{"compound": "orthorhombic InBaAsO", "space_group": "Pmc2₁, #26", "method": "r2SCAN+rVV10", "remark": "elastically unstable", "ρ [g/cc]": 5.13}
{"compound": "rhombohedral ordered SnTe₀.₈S₀.₂", "space_group": "R3m, #160", "method": "r2SCAN+rVV10", "ρ [g/cc]": 6.27}